When NiCu<sub>2</sub>Zn (No. 119) is calculated with DFT (r2SCAN), the Zn quadrupolar coupling constant C<sub>Q</sub> (absolute value) is 3.29 MHz and the highest zero-field quadrupole resonance frequency of the Zn nuclei is 0.988 MHz.
When La<sub>3</sub>NiIn (No. 12) is calculated with DFT (r2SCAN), the In quadrupolar coupling constant C<sub>Q</sub> (absolute value) is 137 MHz and the highest zero-field quadrupole resonance frequency of the In nuclei is 21.4 MHz.
We ran DFT (r2SCAN) on EuCu<sub>2</sub> (No. 74) and found that its Cu quadrupolar coupling constant C<sub>Q</sub> (absolute value) is 14.7 MHz and its highest zero-field quadrupole resonance frequency of the Cu nuclei is 7.50 MHz.
When TlAg(BF<sub>4</sub>)<sub>2</sub> (No. 148) is calculated with DFT (r2SCAN), the B quadrupolar coupling constant C<sub>Q</sub> (absolute value) is 0.033 MHz and the highest zero-field quadrupole resonance frequency of the B nuclei is 0.017 MHz.
We ran DFT (r2SCAN) on strontium amide (No. 141) and found that its N quadrupolar coupling constant C<sub>Q</sub> (absolute value) is 3.83 MHz, its highest zero-field quadrupole resonance frequency of the N nuclei is 3.63 MHz, its H-site V<sub>zz</sub> is 3.80 ×10²¹ V/m², its (V<sub>xx</sub> − V<sub>yy</sub>)/V<sub>zz</sub> at the H site is 0.09, its H quadrupolar coupling constant C<sub>Q</sub> (absolute value) is 0.262 MHz and its highest zero-field quadrupole resonance frequency of the H nuclei is 0.203 MHz.
We ran r2SCAN+U on SnVSbO<sub>6</sub> (No. 163) and found that its O quadrupolar coupling constant C<sub>Q</sub> (absolute value) is 6.21 MHz and its highest zero-field quadrupole resonance frequency of the O nuclei is 1.67 MHz.
We ran r2SCAN+rVV10 on NbVSe<sub>4</sub> (No. 10) and found that its V quadrupolar coupling constant C<sub>Q</sub> (absolute value) is 6.27 MHz and its highest zero-field quadrupole resonance frequency of the V nuclei is 1.34 MHz.
We ran r2SCAN+U on RbLiUCl<sub>5</sub> (No. 15) and found that its Li quadrupolar coupling constant C<sub>Q</sub> (absolute value) is 0.026 MHz and its highest zero-field quadrupole resonance frequency of the Li nuclei is 0.014 MHz.
We ran DFT (r2SCAN) on K<sub>2</sub>Ge(IO<sub>3</sub>)<sub>6</sub> (No. 148) and found that its Ge quadrupolar coupling constant C<sub>Q</sub> (absolute value) is 0.936 MHz, its highest zero-field quadrupole resonance frequency of the Ge nuclei is 0.156 MHz, its I-site V<sub>zz</sub> is -57.2 ×10²¹ V/m², its (V<sub>xx</sub> − V<sub>yy</sub>)/V<sub>zz</sub> at the I site is 0.39, its I quadrupolar coupling constant C<sub>Q</sub> (absolute value) is 952 MHz and its highest zero-field quadrupole resonance frequency of the I nuclei is 278 MHz.
When La<sub>2</sub>Mg<sub>15</sub>In<sub>2</sub> (No. 166) is calculated with DFT (r2SCAN), the In quadrupolar coupling constant C<sub>Q</sub> (absolute value) is 59.2 MHz and the highest zero-field quadrupole resonance frequency of the In nuclei is 9.87 MHz.
When K<sub>2</sub>Ag<sub>2</sub>HfS<sub>4</sub> (No. 21) is calculated with r2SCAN+rVV10, the Hf quadrupolar coupling constant C<sub>Q</sub> (absolute value) is 190 MHz, the highest zero-field quadrupole resonance frequency of the Hf nuclei is 40.0 MHz, the S-site V<sub>zz</sub> is 5.66 ×10²¹ V/m², the (V<sub>xx</sub> − V<sub>yy</sub>)/V<sub>zz</sub> at the S site is 0.59, the S quadrupolar coupling constant C<sub>Q</sub> (absolute value) is 9.50 MHz and the highest zero-field quadrupole resonance frequency of the S nuclei is 5.02 MHz.
When CaZr(AsO<sub>4</sub>)<sub>2</sub> (No. 119) is calculated with DFT (r2SCAN), the Zr quadrupolar coupling constant C<sub>Q</sub> (absolute value) is 16.7 MHz and the highest zero-field quadrupole resonance frequency of the Zr nuclei is 5.02 MHz.